Calculated properties

MnO in P-62m was studied in r2SCAN (remark: doubtful), where its spin polarization near the Fermi level equals 70.35 %.
Within vdW-DF-C09, a (001) slab of FeRh2Al8 (about 11 Å thick (on the ordered crystal's own axes)) (remark: not the ground state; doubtful) is found to have a spin polarization near the Fermi level of 6.22 %.
The (0001) surface of VSn2 in P6222 (4.9 Å film) was studied in r2SCAN, where its spin polarization near the Fermi level equals 25.47 % and its maximum local spin moment equals 3.030 μ_B.
The (110) surface of FeZn in P4/mmm (10.7 Å film) was studied in HSE06 (remark: doubtful), where its spin polarization near the Fermi level equals -34.68 %.
Within PBEsol, a neutral manganese vacancy defect (VMn) (12-fold site) in LaMn12 in I4/mmm (26-atom cell) (remark: doubtful: the cells may be in different spin or electronic states, so their differences needn't come from the stated change) is found to have a spin polarization near the Fermi level of 0.70 %, a total spin magnetic moment of the cell of 2.575 μ_B and a maximum local spin moment of 1.513 μ_B.
Sn substituting for Al (site 1 of 4) in NiCu5Al4 in P3m1 (8.33% Sn) was studied in HSE12s, where its spin polarization near the Fermi level equals -3.84 % and its maximum local spin moment equals 1.391 μ_B.
Within PBEsol, the (11-20) surface of Cr4GeC2As in P-6m2 (7.3 Å film) is found to have a spin polarization near the Fermi level of -3.71 % and a maximum local spin moment of 1.504 μ_B.
Substitutional cadmium on the aluminum site (CdAl) in Sc2Co3Al in R-3m (1 in 4) was studied in LDA (remark: doubtful: the result may owe much to the strain of another method's geometry), where its spin polarization near the Fermi level equals -36.45 %, its total spin magnetic moment of the cell equals 8.582 μ_B and its maximum local spin moment equals 0.837 μ_B.
The (010) surface of Mg13Mn in C2/m (8.7 Å film) was studied in r2SCAN (remark: not the ground state; doubtful), where its spin polarization near the Fermi level equals -2.61 %.
Substitutional palladium on the copper site (PdCu) (next to 4 Cr and 8 Pt) in CrPt4Cu3 in C2/m (1 in 12) was studied in PBEsol (remark: doubtful: the average over energy may be far from the value at the Fermi level itself, and can even change the other way), where its spin polarization near the Fermi level equals 27.84 %.
Within PBEsol, the (10-10) surface of FePt5 in P-62m (4.1 Å film) (remark: doubtful) is found to have a spin polarization near the Fermi level of -23.07 %.
Substitutional manganese on the indium site (MnIn) (11-fold site) in Ni2In3 in P-3m1 (1 in 18) was studied in HISS, where its spin polarization near the Fermi level equals -0.68 %, its total spin magnetic moment of the cell equals 4.604 μ_B and its maximum local spin moment equals 4.504 μ_B.
Within r2SCAN+rVV10, Si substituting for Ga (site 1 of 2) in MnRu4FeGa2 in P4/mmm (1 in 8) (remark: doubtful: the average over energy may be far from the value at the Fermi level itself, and can even change the other way) is found to have a spin polarization near the Fermi level of 64.97 %.
The (100) surface of Fe7Ir in I4/mmm (8.0 Å film) was studied in r2SCAN+rVV10 (remark: doubtful), where its spin polarization near the Fermi level equals -70.53 %.
Within PBEsol, Ti substituting for Sc in Sc2Pt9Ni in P4/mmm (1 in 4) (remark: doubtful) is found to have a spin polarization near the Fermi level of -13.35 %, a total spin magnetic moment of the cell of 2.292 μ_B and a maximum local spin moment of 0.651 μ_B.
Within LDA, a (111) slab of PrSn3 (about 8 Å thick) is found to have a spin polarization near the Fermi level of 85.40 % and a maximum local spin moment of 2.118 μ_B.
Within rMS-RPBEl, TaVPd2 in P4mm is found to have a spin polarization near the Fermi level of 24.42 % and a maximum local spin moment of 0.555 μ_B.
The (100) surface of Co2NiCu in I-4m2 (5.3 Å film) was studied in HSE12s (remark: doubtful), where its spin polarization near the Fermi level equals 3.71 %.
Lu substituting for Ba in cubic BaFeO3 in Pm-3m (1 in 8) was studied in r2SCAN (remark: doubtful), where its spin polarization near the Fermi level equals 5.85 %.
A neutral nitrogen interstitial (N_i) in BaYCo4P4 in P4/mmm (40-atom cell) was studied in SOGGA11, where its spin polarization near the Fermi level equals 9.01 %, its total spin magnetic moment of the cell equals 6.218 μ_B and its maximum local spin moment equals 0.410 μ_B.
Within HSE06, the (110) surface of Pt5NiCu4 in P4/mmm (5.8 Å film) is found to have a spin polarization near the Fermi level of -17.05 % and a maximum local spin moment of 1.490 μ_B.
The (110) surface of MnPd4Al5 in P4/mmm (8.5 Å film) was studied in PBEsol (remark: doubtful), where its spin polarization near the Fermi level equals -15.92 %.
Within r2SCAN, a (001) slab of SrMg6La5 (about 8 Å thick ({110} on the underlying cubic axes), with Nd for the outermost La) is found to have a spin polarization near the Fermi level of 49.57 % and a maximum local spin moment of 3.906 μ_B.
Substitutional vanadium on the aluminum site in NiAs-type AlAs in P63/mmc (1 in 36) was studied in PBEsol, where its spin polarization near the Fermi level equals 13.78 %, its total spin magnetic moment of the cell equals 1.383 μ_B and its maximum local spin moment equals 1.550 μ_B.
Within rev-vdW-DF2, substitutional iron on the rhodium site (FeRh) in RhCu2 in P-3m1 (1 in 9) (remark: doubtful) is found to have a spin polarization near the Fermi level of -6.81 % and a total spin magnetic moment of the cell of 3.115 μ_B.
Within PBEsol, the neutral bismuth self-interstitial (Bi_i) in Y6CuBi2 in P31m (27-atom cell) is found to have a spin polarization near the Fermi level of -0.19 %.
Substitutional germanium on the niobium site (GeNb) in Cu3Nb2O8 in P-1 (1 in 4) was studied in PBEsol (remark: not the ground state), where its spin polarization near the Fermi level equals 4.40 % and its maximum local spin moment equals 0.526 μ_B.
The (110) surface of L21 CeCu2In (7.0 Å film) was studied in PBEsol, where its spin polarization near the Fermi level equals 58.91 % and its maximum local spin moment equals 0.798 μ_B.
Within r2SCAN+rVV10, La4Ni3O8 in I4/mmm is found to have a spin polarization near the Fermi level of -31.34 % and a maximum local spin moment of 0.741 μ_B.
Within PBEsol, a neutral germanium-on-cobalt antisite defect (GeCo) in TiRuCoGe in F-43m (32-atom cell) (remark: doubtful: the cells may be in different spin or electronic states, so their differences needn't come from the stated change) is found to have a spin polarization near the Fermi level of 32.93 % and a total spin magnetic moment of the cell of 6.996 μ_B.
The (110) surface of MnRh2Al in Fm-3m (6.3 Å film) was studied in r2SCAN+rVV10 (remark: doubtful), where its spin polarization near the Fermi level equals 49.48 %.
The (10-10) surface of MnAl6Si2 in P-62m (5.9 Å film) was studied in HSE12s (remark: doubtful), where its spin polarization near the Fermi level equals 2.51 %.